DFT results

Calculations on the (100) facet of Pm$_{4}$TlSe$_{3}$ (space group I4/mmm, no. 139) with r2SCAN+rVV10 yield an E$_{surf}$ of 0.78 J/m². With DFT-r2SCAN, we obtain for the (011) facet of V$_{11}$MnN$_{6}$ (space group Cm, no. 8) an E$_{surf}$ of 2.62 J/m².